Simulation summary

compound, symmetry, system, method, result
ScInO3, C2/m, -, DFT-HSE06, calculated bandgap energy 4.59 eV
AuMg3, -, "(0001) slab, about 8 Å thick, with Mn for the outermost Mg", DFT-r2SCAN, work function 3.67 eV